Computed values

At the DFT (r2SCAN) level, LaYInAl [F-43m] shows an interband part of Im ε(ω) at a photon energy of 3 eV of 9.9 and an interband part of Im ε(ω) at a photon energy of 5 eV of 4.6.
According to DFT (r2SCAN), ScIr2Si2 [I4/mmm] has an interband part of Im ε(ω) at a photon energy of 0.5 eV of 25, an interband part of Im ε(ω) at a photon energy of 0.75 eV of 25, an interband part of Im ε(ω) at a photon energy of 1 eV of 27, an interband part of Im ε(ω) at a photon energy of 1.25 eV of 22, an interband part of Im ε(ω) at a photon energy of 1.5 eV of 17 and an interband part of Im ε(ω) at a photon energy of 2 eV of 15.